Crystal; Symmetry; Case; Theory; Remark; Result
oxygen vacancy in 4:1:1 amorphous In-Ga-Zn oxide (In:Ga:Zn cation ratio); -; mean of the values at the individual sites; HSE06 hybrid DFT; "a learned potential made the glass; not checked against measurements; the RPA puts such levels lower in energy; leaves out sites that trap nothing, so probably too deep for the whole film; some of its traps are shallow in r2SCAN, and may ionise in a larger cell"; "charge-state transition level (+2/0) under the CBM -0.41 eV; trap depth below E_C of the (+2/0) level, after any downhill migration hop in each charge state -0.63 eV; (+2/0) level depth below E_C, both charge states fixed at one site -0.23 eV"
InGaZnO₄ (amorphous); -; "O atom (bonded to 2 In and 1 Ga; 3.48 Å from the defect) at interstitial H (charge -1; as H on metal; nearest metals Ga at 1.5 Å, Zn at 2.3 Å, Ga at 2.5 Å, Ga at 2.9 Å and Zn at 3.0 Å)"; r2SCAN meta-GGA; "not checked against measurements; a learned potential made the glass; the structure isn't a minimum in HSE06; usually not the lowest form at this charge; without the cell's charged background, about 0.2 eV higher per unit of positive charge; with the core hole its sign may differ"; "initial-state ΔBE(O 1s) vs. the O mean in the defect-free film 0.15 eV; initial-state oxygen 1s core-electron binding energy minus that of the same atom without the defect -0.05 eV"
the gas-phase ion-pair formation e⁻ + SiH2Me2 → SiH2Me⁺ + CH3⁻ + e⁻; -; -; B2GP-PLYP-D3(BJ)//ωB97X-D3(BJ); not checked against measurements; 0 K thermochemical limit for the reaction 11.07 eV
baddeleyite-type hafnium dioxide; -; ruthenium on the hafnium site (Ru_Hf), total spin moment of 1 μB in the -3 charge state and 0 μB in the -4 charge state, with a metastable structure in the -3 charge state; DD-r2SCAN; "one charge is never the lowest (negative U); a lower electronic state was found; the host also self-traps holes; such values missed their lab check"; E_em for hole capture at q = -4 (vertical, if radiative) 3.57 eV
gallium antimonide (GaSb); F4̄3m, no. 216; Sb substituting for Ga at the (110) antiphase boundary, defect charge of 0; r2SCAN (VASP); -; relaxation volume far from the fault 22.0 Å³
amorphous indium-gallium oxide (1:5 In:Ga); -; "Ga atom (neighbours O at 1.76, 1.83, 1.85 and 1.90 Å; nearest metal Ga at 2.97 Å; 4.24 Å from the defect) at an O vacancy (charge +1; the missing O was bonded to 1 In and 2 Ga; nearest metals Ga at 2.1 Å, In at 2.1 Å, Ga at 2.6 Å, Ga at 2.9 Å and Ga at 3.4 Å)"; r2SCAN meta-GGA; "a learned potential made the glass; it may ionize in a larger cell; this form is never the stable one in HSE06"; "l = 0 component of the spin population in the atom's PAW augmentation sphere 0.008 electrons; p component of the local spin magnetization in the PAW sphere 0.007 electrons; d contribution to the atomic spin moment inside the PAW sphere 0.001 electrons"
the reaction CCCC* → 2 C2* on Mo(321); -; -; harmonic transition-state theory on r2SCAN+rVV10//rev-vdW-DF2; the same calculation in rev-vdW-DF2 missed its lab check on barriers; "base-10 logarithm of the forward reaction rate constant in s⁻¹ at 200 °C 10.8; base-10 logarithm of the forward reaction rate constant in s⁻¹ at 300 °C 11.2; base-10 logarithm of the forward reaction rate constant in s⁻¹ at 400 °C 11.5; log₁₀(k_−1/s⁻¹), reverse step, per site with θ = 1 for each reacting adsorbate, T = 300 °C 0.5"
amorphous oxide with a metal composition of In:Ga:Zn = 4:2:3; -; "Zn atom (neighbours O at 1.90, 1.97, 2.04 and 2.15 Å; H at 1.72 Å; nearest metal Zn at 2.76 Å; 1.72 Å from the defect) at interstitial H (charge 0; as H on metal; nearest metals Zn at 1.7 Å, In at 2.4 Å, Zn at 3.0 Å, In at 3.2 Å and Zn at 3.2 Å)"; r2SCAN meta-GGA; "a learned potential made the glass; the structure isn't a minimum in HSE06; the isotropic part lacks core polarization; this form is never the stable one in HSE06"; "a_iso(⁶⁷Zn) -83.0 MHz; ⁶⁷Zn hyperfine tensor eigenvalue closest to zero -64.0 MHz; ⁶⁷Zn hyperfine tensor eigenvalue of second-largest magnitude -80.0 MHz; zinc-67 principal hyperfine parameter A of largest magnitude -105 MHz"